Compound & System & Functional & Change in electronic energy from doublet to quartet [eV] \\
\hline
gaseous Rh(Me-amd)⁺ & doublet, cation of: (N,N'-dimethylacetamidinato)rhodium & B2GP-PLYP-D3(BJ)//ωB97X-D3(BJ) & 0.60 \\
gaseous RuF3(NH2)⁺ & doublet, cation of: amidotrifluororuthenium & PBE0-D3(BJ)//ωB97X-D3(BJ) & 0.37 \\
gaseous RuOCl2⁻ & doublet, anion of: dichlorooxoruthenium & r2SCAN-D4//ωB97X-D3(BJ) & 0.08 \\
gaseous Rh(iPr-amd)⁺ & doublet, cation of: (N,N'-diisopropylacetamidinato)rhodium & B2GP-PLYP-D3(BJ)//ωB97X-D3(BJ) & 0.63 \\